First-principles data

Compound, Functional, Remark, Reaction threshold energy from thermochemistry at 0 K [eV]
the gas-phase dissociative ionization e⁻ + Ru(OH)3 → Ru(OH)2⁺ + OH + 2 e⁻, B2GP-PLYP-D3(BJ)//ωB97X-D3(BJ), not checked against measurements; a ground state's spin is unsure, 11.67